We ran HSE06 hybrid DFT on the Ca3FeN3 (010) surface (space group Cmcm) (9.9 Å film) and found that its ionization potential is 2.72 eV.